Calculated properties

## Co4Be3P (I4/mmm)
r2SCAN results
formation energy from the elements: -0.39 eV/atom

## Sr5Bi2Te2S6 (P-3m1)
r2SCAN+rVV10 results
volume per atom: 28.9 Å^3/atom